Compound; Space group; Case; Functional; Effective mass of electrons [m_0]
h-boron nitride; -; applied [11-20]–[1-100] shear of +2.25%; GFN1-xTB (tight binding); 0.71
orthorhombic Si2CN4; Aea2; -; GFN1-xTB (tight binding); 1.60